First-principles data

S3Se4Zn7 in #160, P_Se center (site 2 of 4), 1 out of 12 / sX-LDA (remark: doubtful: a missing or small moment may come from starting with too little spin, or none) / calculated widest band gap in the vicinity of the Fermi level 2.089 eV / total magnetization of the cell 0.000 Bohr magnetons / maximum site-projected spin moment 0.000 Bohr magnetons
Cl2PtTe in #11, Sb_Pt center, 1 out of 8 / B3LYP (remark: doubtful) / calculated widest band gap in the vicinity of the Fermi level 1.053 eV